DFT results

When breathing pyrochlore Cr<sub>4</sub>InCuSe<sub>8</sub> (for T = 600 K) is calculated with DFT (r2SCAN), the lattice component of thermal conductivity (κ<sub>l</sub>) is 3.4 W m-1 K-1, the isotopically pure κ<sub>ph</sub> is 3.5 W m-1 K-1, the κ<sub>lat</sub> (grain size 100 nm) is 2.3 W m-1 K-1, the thermal diffusivity due to phonons is 1.8 mm²/s, the volumetric heat capacity at constant volume is 1.90 MJ/(m³ K) and the heat-capacity-weighted mean anharmonic linewidth relative to frequency (%) is 2.3.